Nb2B3 (niobium boride) (space group No. 63) by PBEsol + Boltzmann transport (remark: the same calculation in r2SCAN missed its lab check) => a-axis phonon-limited resistivity at 673 K 30.1 μΩ cm, b-axis phonon-limited resistivity at 673 K 40.9 μΩ cm, electron-phonon resistivity at 673 K along [001] 22.2 μΩ cm, direction-averaged phonon-limited resistivity at 673 K 29.2 μΩ cm
Ta3B2 (space group P4/mbm) by RPBE + Boltzmann transport (remark: the same calculation in r2SCAN missed its lab check) => a-axis phonon-limited resistivity at 673 K 30.4 μΩ cm, electron-phonon resistivity at 673 K along [001] 18.1 μΩ cm, direction-averaged phonon-limited resistivity at 673 K 24.8 μΩ cm
intermetallic Zr2Al (space group No. 140) by RPBE + Boltzmann transport (remark: the same calculation in r2SCAN missed its lab check; the mean free path is too short for Boltzmann transport to be reliable) => a-axis phonon-limited resistivity at 673 K 144 μΩ cm, electron-phonon resistivity at 673 K along [001] 89.8 μΩ cm, direction-averaged phonon-limited resistivity at 673 K 120 μΩ cm
γ-TiAl by PBEsol + Boltzmann transport (remark: the same calculation in r2SCAN missed its lab check) => a-axis phonon-limited resistivity at 673 K 39.2 μΩ cm, electron-phonon resistivity at 673 K along [001] 67.5 μΩ cm, direction-averaged phonon-limited resistivity at 673 K 45.5 μΩ cm
intermetallic Sc2RuIn (space group No. 123) by PBEsol + Boltzmann transport (remark: the same calculation in r2SCAN missed its lab check) => a-axis phonon-limited resistivity at 673 K 40.5 μΩ cm, electron-phonon resistivity at 673 K along [001] 23.2 μΩ cm, direction-averaged phonon-limited resistivity at 673 K 32.4 μΩ cm
SrCu2Ga (space group R-3m) by r2SCAN+SOC + Boltzmann transport (remark: the same calculation in r2SCAN missed its lab check) => a-axis phonon-limited resistivity at 673 K 21.9 μΩ cm, electron-phonon resistivity at 673 K along [001] 202 μΩ cm, direction-averaged phonon-limited resistivity at 673 K 31.2 μΩ cm
CrB-type CaSi (space group No. 63) by RPBE + Boltzmann transport (remark: the same calculation in r2SCAN missed its lab check) => a-axis phonon-limited resistivity at 673 K 94.3 μΩ cm, b-axis phonon-limited resistivity at 673 K 161 μΩ cm, electron-phonon resistivity at 673 K along [001] 58.6 μΩ cm, direction-averaged phonon-limited resistivity at 673 K 88.5 μΩ cm
MgAlSi (magnesium aluminum silicide) (space group No. 62) by RPBE + Boltzmann transport (remark: the same calculation in r2SCAN missed its lab check) => a-axis phonon-limited resistivity at 673 K 76.7 μΩ cm, b-axis phonon-limited resistivity at 673 K 20.9 μΩ cm, electron-phonon resistivity at 673 K along [001] 27.1 μΩ cm, direction-averaged phonon-limited resistivity at 673 K 30.7 μΩ cm